First-principles data

Crystal	Space group	System	Theory	Work function φ [eV]
intermetallic Ru2Pt2NiAl5	#123	(110) facet, 4.3 Å film	HSE06	4.92